## diamond cubic Si (#227), interstitial Cu atom adjacent to Sn on a lattice site, charge 0, spin 1/2, about C2v symmetry
PBEsol on HSE06 geometries results
remark: probably depends on the cell's size
integrated spin density summed over all Cu sites: 0.09 electrons
integrated spin density summed over all Si sites: 0.90 electrons
integrated spin density summed over all Sn sites: 0.01 electrons

## MgO (#225), Mg-site Cu, charge +1, spin 1, about Oh symmetry
PBEsol on HSE06 geometries results
integrated spin density summed over all Cu sites: 0.89 electrons
integrated spin density summed over all Mg sites: 0.03 electrons
integrated spin density summed over all O sites: 1.09 electrons